Computed values

At the TPSSh level, GaNbPt [No. 216] shows a calculated lowest direct bandgap of 0.980 eV.
According to PBEsol, Ca3Cd2Cu2As4 [P-3m1] (on the lattice of Ca3Mg2Cu2As4) has a calculated lowest direct bandgap of 0.292 eV.
At the r2SCAN level, AgC$_{2}$K [No. 123] (-2.25% biaxial strain parallel to (110)) shows a calculated lowest direct bandgap of 2.645 eV.
According to r²SCAN+D3(BJ), ClH$_{2}$I$_{3}$La$_{2}$ [No. 156] has a calculated lowest direct bandgap of 3.524 eV.